Q: What does r2SCAN give for TaRhPd [I4mm]?
A: The imaginary dielectric function ε_2 (interband only) at 3 eV is 27 and the imaginary dielectric function ε_2 (interband only) at 5 eV is 12.

Q: What does r2SCAN give for Ca5Mg4 [I4/mmm]?
A: The imaginary dielectric function ε_2 (interband only) at 3 eV is 3.8 and the imaginary dielectric function ε_2 (interband only) at 5 eV is 2.3.

Task: estimate the r2SCAN result for CaLaPdGe2 [C2/m].
Answer: imaginary dielectric function ε_2 (interband only) at 3 eV 12 and imaginary dielectric function ε_2 (interband only) at 5 eV 7.5

Task: estimate the r2SCAN result for Sc2HfAuN [P4/mmm].
Answer: imaginary dielectric function ε_2 (interband only) at 3 eV 8.9 and imaginary dielectric function ε_2 (interband only) at 5 eV 8.0

Q: What does r2SCAN give for BaRh2In2 [Fddd]?
A: The imaginary dielectric function ε_2 (interband only) at 0.5 eV is 54, the imaginary dielectric function ε_2 (interband only) at 0.75 eV is 41, the imaginary dielectric function ε_2 (interband only) at 1 eV is 34, the imaginary dielectric function ε_2 (interband only) at 1.25 eV is 30, the imaginary dielectric function ε_2 (interband only) at 1.5 eV is 26 and the imaginary dielectric function ε_2 (interband only) at 2 eV is 15.

Q: What does r2SCAN give for MgRhCu4 [F-43m]?
A: The imaginary dielectric function ε_2 (interband only) at 3 eV is 11 and the imaginary dielectric function ε_2 (interband only) at 5 eV is 4.5.

Task: estimate the r2SCAN result for Y2Pd4CuAs3 [P-4m2].
Answer: imaginary dielectric function ε_2 (interband only) at 0.5 eV 62, imaginary dielectric function ε_2 (interband only) at 0.75 eV 44, imaginary dielectric function ε_2 (interband only) at 1 eV 28, imaginary dielectric function ε_2 (interband only) at 1.25 eV 20, imaginary dielectric function ε_2 (interband only) at 1.5 eV 18 and imaginary dielectric function ε_2 (interband only) at 2 eV 13

Q: What does r2SCAN give for Cr2BeB2 [P4/mbm]?
A: The imaginary dielectric function ε_2 (interband only) at 0.5 eV is 34, the imaginary dielectric function ε_2 (interband only) at 0.75 eV is 18, the imaginary dielectric function ε_2 (interband only) at 1 eV is 15, the imaginary dielectric function ε_2 (interband only) at 1.25 eV is 18, the imaginary dielectric function ε_2 (interband only) at 1.5 eV is 21 and the imaginary dielectric function ε_2 (interband only) at 2 eV is 25.